First-principles data

| Crystal | Space group | System | Theory | AMSET input static dielectric constant ε0 | Effective PO phonon energy ħω_PO [meV] |
|---|---|---|---|---|---|
| Bi4Au3ThLaBa | #9 | temperature: 300, bands: hse06, carriers: holes, doping: 19 | phonons at Γ and the response to a field (r²SCAN) | 38.0 | 10 |
| Si2Te3 (silicon sesquitelluride) | #12 | temperature: 900, bands: hse06, carriers: electrons, doping: 19 | phonons at Γ and the response to a field (r²SCAN+rVV10) | 8.4 | 27 |
| Zn3Sb2Se6 | I-43m | temperature: 900, bands: hse06, carriers: electrons, doping: 19 | phonons at Γ and the response to a field (r²SCAN) | 8.7 | 25 |
| Rb4Zn6Ga4SnSb12 | I-43m | temperature: 600, bands: hse06, carriers: holes, doping: 19 | phonons at Γ and the response to a field (r²SCAN) | 16.5 | 13 |